Simulation summary

Calculations on the band of the O-H stretch of OH bonded to Hf and Si (one mode per cell) at the reacting site before the step O-Hf(NEtMe)(OH)2* + H2O → O-Hf(OH)3* + HNEtMe (earlier: Hf(NEtMe)4 binds at O-H and loses NEtMe as HNEtMe, then H2O replaces the grafted group's NEtMe with OH, releasing HNEtMe (twice)) on (101) surface of α-cristobalite SiO2 with 4.9 Q³ silanols/nm² (1.6 nm² cell) with rev-vdW-DF2 (remark: not checked against measurements) yield an IR intensity per cell with the field normal to the surface of 10 km/mol. With r2SCAN+rVV10, we obtain for the band of the skeletal bend at C bonded to three C and Ru (mixed with the C-C stretch of CH2 bonded to two C; rock of CH3 bonded to C; the higher in wavenumber of 2 such; one mode per cell) at the reacting site after the step O-H* + Ru(EtCp)2 → O-Ru(EtCp)* + EtCpH on (0001)-oriented α-Al2O3 with a hydroxylated surface (15.3 bridging OH sites/nm²) (1.4 nm² cell) (remark: not checked against measurements; the product may have lower forms) an IR intensity per cell with the field normal to the surface of 5.4 km/mol. Calculations on the band of the O-H stretch of OH bonded to Si (one mode per cell) at the reacting site after the step O-H* + MoO2Cl2 → O-MoO2Cl* + HCl on OH-modified Si(111) with one Si–OH bond at every surface Si atom (1.2 nm² cell) with PBEsol (remark: not checked against measurements; an idealized termination; the product may have lower forms) yield an IR intensity per cell with the field normal to the surface of 9.1 km/mol. With r2SCAN+rVV10, we obtain for the band of the symmetric Si-C stretch of CH3 bonded to Si (one mode per cell) at the reacting site after the step N-H* + SiMe3(NMe2) → N-SiMe3* + HNMe2 on a-Si3N4 with NH2 and NH surface densities of 4.3 and 4.3 nm⁻² (1.2 nm² cell) (remark: not checked against measurements; one small patch, and a learned potential made the glass; the product may have lower forms; less sure, as it couples to atoms that were held) an IR intensity per cell with the field normal to the surface of 1.5 km/mol.